Within MACE-MPA-0+D3(BJ) (machine-learned potential), HfZr₂TiSi₄O₁₆ [P4̄m2, #115] is found to have a Hill shear modulus of 97.52 GPa, a VRH-averaged elastic modulus E of 254.0 GPa, a highest zone-center phonon frequency of the computed cell of 1046 cm⁻¹, a formation energy referenced to the I4̄m2 phases of ZrTiSi₂O₈ and HfZrSi₂O₈ of 2.637 meV atom⁻¹, a polycrystalline Poisson's ratio ν (Hill average) of 0.302 and a longitudinal wave velocity of the polycrystalline aggregate of 8.302 km s⁻¹.

Within PET-OMAD-S (machine-learned potential), Nb4W3Mo4 [C2/m] is found to have a bulk modulus B0 of 228 GPa.

Within TM, Mg₃Zn₂ [C2/m, #12] is found to have a DOS within ~0.4 eV of EF of 0.308 states/eV per atom.

Within r2SCAN+SOC, the (1 0 0) surface of SrPt₂CuGa [I4̄m2, #119] (thickness t = 8.3 Å) (remark: doubtful: it includes the strain energy of another functional's geometry) is found to have an E_surf of 1.13 J m-2.

Within HSE06 hybrid DFT, V₄C₃ [R3̄m, #166] is found to have a calculated energy band gap of 0.00 eV.

Neutral yttrium on the iridium site (Y_Ir) in SrYIr₄ [F4̄3m, #216] (supercell size: 24 atoms, reference: pure elements) was studied in PET-OMat-S (machine-learned potential), where its defect formation enthalpy ΔHf equals 0.96 eV.

Within PET-MAD-S 1.6 (machine-learned potential), an aluminum substitutional on zinc (Al_Zn) in stannite-type CZGeSe (substitution level 1/4) is found to have a substitution energy E_sub of -0.06 eV.

La₃Pd₂NiSn₃ [P6̄2m, #189] was studied in HSE06 hybrid DFT (remark: doubtful: it includes the strain energy of another functional's geometry), where its ΔHf equals -0.99 eV atom⁻¹.

A neutral In vacancy (next to 1 P and 3 Sb) in In2Al2PSb3 [Pm] (32-atom cell, from the pure elements) was studied in r2SCAN meta-GGA, where its defect formation enthalpy ΔHf equals 1.89 eV.

Within r2SCAN meta-GGA, BaMgAu₂Ga [I4̄m2, #119] is found to have a DOS within ~0.4 eV of EF of 0.509 states/eV per atom.

A neutral palladium-site vacancy (V_Pd) (site 1 of 4) in HfPd₉Sn₂ [P4/mmm, #123] (24-atom supercell) was studied in DFT-LDA, where its DOS within ~0.4 eV of EF equals 0.263 states/eV per atom.

Within r2SCAN+rVV10, the (0001) surface of Mn2Ga2Si [P-3m1] (10.0 Å film) is found to have a DOS within ~0.2 eV of EF of 0.516 states/eV per atom, a spin polarization near EF of -53.39 % and a highest spin moment of any atom of 3.425 Bohr magnetons.

Within r2SCAN+D3(BJ), Ti substituting for Y in Y4SiSb2 [I-42d] (1 in 16) (remark: doubtful: it includes the strain energy of another functional's geometry) is found to have a substitution energy E_sub of 1.25 eV.

The (1 1 0) surface of C49 hafnium digermanide (thickness t = 14.7 Å) was studied in r2SCAN meta-GGA, where its calculated energy band gap equals 0.00 eV. Experiment gives bulk HfGe2 (Cmcm) a band gap of 0 eV (a metal, no gap).

The (1 0 0) surface of Rb₂MgClBr₃ [Immm, #71] (thickness t = 12.5 Å) was studied in MS-B86bl, where its electron affinity (EA) equals 1.47 eV.

NbMoS₂Se₂ [Imm2, #44] was studied in r2SCAN+D3(BJ), where its length of lattice vector a equals 3.316 Å, its cell length b equals 25.22 Å and its unit-cell parameter c equals 5.744 Å.

The (1 0 0) surface of Sc₃Se₂S [Immm, #71] (thickness t = 7.5 Å) was studied in DFT-LDA, where its DOS within ~0.2 eV of EF equals 0.691 states/eV per atom.

A two-dimensional (2D) nanosheet of Hf₃Te₂ [I4/mmm, #139] (3-layer-thick film) was studied in HISS, where its DOS within ~0.2 eV of EF equals 0.275 states/eV per atom.

Within HSE06 hybrid DFT, a slab cut parallel to the (110) plane of Ti₂NbSb (slab thickness of about 10 Å, indexed in the ordered cell, Sb atoms nearest the surface replaced with As) is found to have a calculated energy band gap of 0.00 eV.

Within DFT-LDA, a two-dimensional (2D) nanosheet of Mg₂SeI₂ [R3̄m, #166] (3-layer-thick film) is found to have a calculated min. direct gap of 2.779 eV.

A neutral Cd-on-Mg antisite (site 2 of 3) in Mg3Cd3S5Se [Pm] (24-atom cell, from the pure elements) was studied in DFT-LDA (remark: doubtful: it includes the strain energy of another functional's geometry), where its defect formation enthalpy ΔHf equals 1.50 eV.

Within MACE-MPA-0 (machine-learned potential), TiNb₂B₂ [P4/mbm, #127] (remark: without LO-TO splitting) is found to have a maximum zone-center phonon frequency (no LO-TO splitting) of 676 cm⁻¹.

Within r2SCAN meta-GGA, Mg₃SbAs₅ [Cc, #9] is found to have a crystal density of 4.613 g/cc, a nearest-neighbor distance averaged over all atoms of 2.566 Å, a length of lattice vector a of 8.107 Å, a cell length b of 8.682 Å, a unit-cell parameter c of 11.65 Å and a conventional unit cell angle β of 90.62 °.

Within BEEF-vdW, the (1 0 0) surface of CaMgIn [P4/nmm, #129] (thickness t = 17.8 Å) is found to have a calculated energy band gap of 0.00 eV.

Within LAK, neutral scandium on the indium site (Sc_In) (9-fold site) in Sc₃Pd₂In₄ [P6̄, #174] (27-atom supercell) is found to have a DOS within ~0.4 eV of EF of 0.505 states/eV per atom.

A chlorine substitutional on nitrogen (Cl_N) in Zr₄AlN₂ [Cmcm, #63] (substitution level 1/8) was studied in DFT-LDA, where its DOS within ~0.4 eV of EF equals 0.458 states/eV per atom.

Within DFT (PBEsol), the (1 0 0) surface of LaIr₂Al₂ [P4/nmm, #129] (thickness t = 6.4 Å) is found to have a work function Φ of 4.06 eV.

NaCdP [F4̄3m, #216] was studied in DFT (PBEsol), where its Hill shear modulus equals 29.75 GPa, its VRH-averaged elastic modulus E equals 74.78 GPa, its elastic stiffness constant C11 equals 97.53 GPa, its elastic stiffness constant C12 equals 28.16 GPa, its elastic stiffness constant C44 equals 26.84 GPa and its polycrystalline Poisson's ratio ν (Hill average) equals 0.257.

Within PET-OMat-S (machine-learned potential), Ti2IrGe2 [P4/mnc] (remark: without LO-TO splitting) is found to have a maximum zone-center phonon frequency (no LO-TO splitting) of 320 cm⁻¹.

Within HSE06 hybrid DFT, the (0 1 0) surface of Bi₂Te₂Se [P2₁/m, #11] (thickness t = 6.5 Å) (remark: doubtful: the cell's symmetry or starting geometry may have kept it from a lower structure) is found to have a calculated energy band gap of 0.93 eV. Experimentally, Bi2Te2Se (R-3m) has a band gap of 0.3 eV (n-type).

Within DFT-LDA, the (1 0 0) surface of Cd₂Zn₃S₂Se₃ [Imm2, #44] (thickness t = 8.0 Å) is found to have a valence band maximum below the vacuum level of 5.79 eV.

Within r2SCAN meta-GGA, a manganese substitutional on silicon (Mn_Si) (next to 2 Ge and 2 Sn) in Sn₃Ge₃Si₂ [Pmm2, #25] (substitution level 1/8) (remark: doubtful: the moment doesn't fit the electron count, so bands are partly filled on this k-mesh) is found to have a calculated occupied-unoccupied gap of 0.000 eV.